Simulation summary

Mg3ZnO4 [P3m1], under biaxial strain of -3% in the (11-20) plane
functional: PBE0
calculated E_gap: 4.7 eV

RuCo2PdSi8 [P4/mmm]
functional: MACE-MPA-0 (machine-learned potential)
ΔEf: -0.4 eV per atom